Simulation summary

* Na2PtH4 (I4/mmm): r2SCAN meta-GGA mass per unit volume 4.53 g cm⁻³, energy above the lowest-energy combination of other phases -31 meV/atom, cohesive energy per atom 2.90 eV atom⁻¹
* AuLi2PS4 (C2, #5): r2SCAN meta-GGA mass per unit volume 3.69 g cm⁻³, energy above the lowest-energy combination of other phases 87 meV/atom, cohesive energy per atom 3.44 eV atom⁻¹
* Ba2NH (R-3m): r2SCAN meta-GGA mass per unit volume 5.01 g cm⁻³, energy above the lowest-energy combination of other phases 13 meV/atom, cohesive energy per atom 3.47 eV atom⁻¹
* Nb2TaTe4 (P21/m, #11): r2SCAN+rVV10 mass per unit volume 8.03 g cm⁻³, energy above the lowest-energy combination of other phases 16 meV/atom, cohesive energy per atom 5.05 eV atom⁻¹, total density of states (TDOS) at EF 0.44 per eV per atom
* B2 IrSc: r2SCAN meta-GGA mass per unit volume 11.86 g cm⁻³, total density of states (TDOS) at EF 0.19 per eV per atom
* TaNa2Cs3O5 (P-1, #2): r2SCAN meta-GGA mass per unit volume 5.54 g cm⁻³, energy above the lowest-energy combination of other phases 39 meV/atom, cohesive energy per atom 4.50 eV atom⁻¹
* MnCl3 (Cc): r2SCAN+rVV10 mass per unit volume 3.02 g cm⁻³, energy above the lowest-energy combination of other phases 36 meV/atom, cohesive energy per atom 3.23 eV atom⁻¹
* CdCaLi (Pnma, #62): r2SCAN meta-GGA mass per unit volume 3.42 g cm⁻³, energy above the lowest-energy combination of other phases 12 meV/atom, cohesive energy per atom 1.82 eV atom⁻¹, total density of states (TDOS) at EF 0.65 per eV per atom
* SnAl2O5 (Cmcm, #63): r2SCAN meta-GGA mass per unit volume 4.79 g cm⁻³, cohesive energy per atom 5.75 eV atom⁻¹
* TiYO3Cl (C2/m, #12): r2SCAN meta-GGA mass per unit volume 4.09 g cm⁻³, energy above the lowest-energy combination of other phases -23 meV/atom, cohesive energy per atom 6.51 eV atom⁻¹
* In2GaSbSe3 (P3m1): r2SCAN+rVV10 mass per unit volume 5.39 g cm⁻³, energy above the lowest-energy combination of other phases 37 meV/atom, cohesive energy per atom 3.28 eV atom⁻¹
* HfBCl (R3m, #160): r2SCAN+rVV10 mass per unit volume 8.27 g cm⁻³, cohesive energy per atom 6.27 eV atom⁻¹, total density of states (TDOS) at EF 0.156 per eV per atom
* BeZrB (P63/mmc, #194): r2SCAN+rVV10 mass per unit volume 5.26 g cm⁻³, energy above the lowest-energy combination of other phases 22 meV/atom, cohesive energy per atom 6.03 eV atom⁻¹, total density of states (TDOS) at EF 0.36 per eV per atom
* NbIrSr2O6 (I4/m, #87): r2SCAN+rVV10 mass per unit volume 7.39 g cm⁻³, energy above the lowest-energy combination of other phases 3 meV/atom, cohesive energy per atom 6.21 eV atom⁻¹
* MgAs2O6 (P-31m, #162): r2SCAN meta-GGA mass per unit volume 5.00 g cm⁻³, energy above the lowest-energy combination of other phases -49 meV/atom, cohesive energy per atom 4.49 eV atom⁻¹
* CsCl-type KCl: r2SCAN+rVV10 mass per unit volume 2.38 g cm⁻³, energy above the lowest-energy combination of other phases 30 meV/atom, cohesive energy per atom 3.38 eV atom⁻¹; vs experimental value: KCl (Fm-3m): density = 1.98 g/cm³ (specific gravity), cohesive energy = 155 kcal/mol
* Bi4NdNa3 (P4/mmm, #123): r2SCAN+rVV10 mass per unit volume 7.57 g cm⁻³, total density of states (TDOS) at EF 0.313 per eV per atom
* Ir2SrSi2 (I4/mmm, #139): DFT (PBE) mass per unit volume 9.73 g cm⁻³, energy above the lowest-energy combination of other phases -112 meV/atom, cohesive energy per atom 5.94 eV atom⁻¹, total density of states (TDOS) at EF 0.27 per eV per atom
* Mg2CaBr6 (P-31m, #162): r2SCAN+rVV10 mass per unit volume 3.68 g cm⁻³, energy above the lowest-energy combination of other phases 12 meV/atom, cohesive energy per atom 3.53 eV atom⁻¹
* YRu2B2 (I4/mmm): r2SCAN meta-GGA mass per unit volume 7.05 g cm⁻³, energy above the lowest-energy combination of other phases 63 meV/atom, cohesive energy per atom 6.37 eV atom⁻¹, total density of states (TDOS) at EF 0.37 per eV per atom
* Y3MgN (Pm-3m): r2SCAN+rVV10 mass per unit volume 4.39 g cm⁻³, energy above the lowest-energy combination of other phases 5 meV/atom, cohesive energy per atom 4.78 eV atom⁻¹, total density of states (TDOS) at EF 0.79 per eV per atom
* NaMo6Se2S6 (R-3), no spin: r2SCAN meta-GGA mass per unit volume 5.44 g cm⁻³, cohesive energy per atom 4.66 eV atom⁻¹, total density of states (TDOS) at EF 0.712 per eV per atom
* NbCrP (Pnma): DFT (PBE) mass per unit volume 7.14 g cm⁻³, energy above the lowest-energy combination of other phases -54 meV/atom, cohesive energy per atom 5.61 eV atom⁻¹, total density of states (TDOS) at EF 0.84 per eV per atom
* CuNaS (Pnma, #62): r2SCAN+rVV10 mass per unit volume 4.20 g cm⁻³, energy above the lowest-energy combination of other phases 61 meV/atom, cohesive energy per atom 3.52 eV atom⁻¹
* BaK2Br4 (I-42d, #122): r2SCAN+rVV10 mass per unit volume 3.85 g cm⁻³, energy above the lowest-energy combination of other phases 2 meV/atom, cohesive energy per atom 3.65 eV atom⁻¹
* BaAu2H (P-6m2): r2SCAN meta-GGA mass per unit volume 9.96 g cm⁻³, energy above the lowest-energy combination of other phases -12 meV/atom, total density of states (TDOS) at EF 0.18 per eV per atom
* CaCl2 (Fm-3m): r2SCAN+rVV10 mass per unit volume 2.49 g cm⁻³, energy above the lowest-energy combination of other phases 41 meV/atom, cohesive energy per atom 4.38 eV atom⁻¹; vs experimental value: CaCl2 (Pnnm): cohesive energy = 290.7 kcal/mol; CaCl2 (hydrophilite, Pnnm): density = 2.2 g/cm³ (X-ray)
* cubic BaF2 (Fm-3m): r2SCAN+rVV10 mass per unit volume 4.97 g cm⁻³, energy above the lowest-energy combination of other phases -835 meV/atom, cohesive energy per atom 5.56 eV atom⁻¹; vs experimental value: density = 4.89 g/cm³ (fluorite, single crystal), cohesive energy = 366.7 kcal/mol
* PbCsF3 (R3c, #161): r2SCAN meta-GGA mass per unit volume 5.97 g cm⁻³, energy above the lowest-energy combination of other phases -15 meV/atom, cohesive energy per atom 3.93 eV atom⁻¹; vs experimental value: PbCsF3 (Pm-3m): density = 6 g/cm³
* BiRbS2 (C2/c, #15): r2SCAN meta-GGA mass per unit volume 4.43 g cm⁻³, energy above the lowest-energy combination of other phases 35 meV/atom, cohesive energy per atom 3.11 eV atom⁻¹
* LiReO4 (I41/a): r2SCAN meta-GGA mass per unit volume 5.64 g cm⁻³, energy above the lowest-energy combination of other phases 69 meV/atom, cohesive energy per atom 5.34 eV atom⁻¹; vs experimental value: LiReO4 (phase not stated): density = 4.61 g/cm³
* Ni3Ga2Al (P6/mmm): r2SCAN meta-GGA mass per unit volume 6.86 g cm⁻³, energy above the lowest-energy combination of other phases 65 meV/atom, cohesive energy per atom 4.30 eV atom⁻¹, total density of states (TDOS) at EF 0.36 per eV per atom